Computed values

We ran HSE06+rVV10 on r²SCAN+rVV10 geometries on one In atom on free-standing monolayer 1T-PtS2 with one S vacancy in the upper face (where it lands from above, in a periodic sheet of 47 atoms) and found that its highest filled level relative to the vacuum (on the atom's side) is -5.86 eV and its lowest empty level relative to the vacuum (on the atom's side) is -4.77 eV.
When single Pb adatom on a free-standing pristine 1T-HfSe2 monolayer (adsorption configuration, supercell of 48 atoms excluding the adatom) is calculated with HSE06+rVV10 on r²SCAN+rVV10 geometries (remark: the spin state depends on the k-mesh), the highest filled level relative to the vacuum (on the atom's side) is -4.46 eV and the lowest empty level relative to the vacuum (on the atom's side) is -4.23 eV.
We ran r²SCAN+rVV10 on free-standing monolayer 1T-ZrS2 with two S vacancies, one in each face and as close as they can be (2D periodic supercell with 46 atoms) (remark: the spin state depends on the k-mesh) and found that its highest filled level relative to the vacuum is -5.22 eV and its lowest empty level relative to the vacuum is -5.12 eV.
When one Ru atom on a free-standing 1H-MoSe2 sheet with an isolated Mo vacancy (adsorption configuration, supercell of 80 atoms excluding the adatom) is calculated with HSE06+rVV10 on r²SCAN+rVV10 geometries, the highest filled level relative to the vacuum (on the atom's side) is -5.26 eV and the lowest empty level relative to the vacuum (on the atom's side) is -4.09 eV.
When one Fe atom on free-standing pristine monolayer 1H-MoTe2 (where it lands, in a periodic sheet of 63 atoms) is calculated with r²SCAN+rVV10, the highest filled level relative to the vacuum (on the atom's side) is -4.14 eV and the lowest empty level relative to the vacuum (on the atom's side) is -3.82 eV.
When one Nb atom on unsupported monolayer h-BN with one missing B atom (adsorption configuration, supercell of 71 atoms excluding the adatom) is calculated with HSE06+rVV10 on r²SCAN+rVV10 geometries, the highest filled level relative to the vacuum (on the atom's side) is -4.15 eV and the lowest empty level relative to the vacuum (on the atom's side) is -2.40 eV.
When one Pd atom on a free-standing 1H-WSe2 monolayer with a top-bottom Se vacancy pair at the closest possible separation (adsorption configuration, supercell of 79 atoms excluding the adatom) is calculated with r²SCAN+rVV10, the highest filled level relative to the vacuum (on the atom's side) is -5.25 eV and the lowest empty level relative to the vacuum (on the atom's side) is -3.90 eV.
We ran HSE06+rVV10 on r²SCAN+rVV10 geometries on Li single atom + 2 V_S2 (adjacent columns) in free-standing 1H-MoS2 monolayer (adsorption configuration, supercell of 77 atoms excluding the adatom) and found that its highest filled level relative to the vacuum (on the atom's side) is -5.66 eV and its lowest empty level relative to the vacuum (on the atom's side) is -4.48 eV.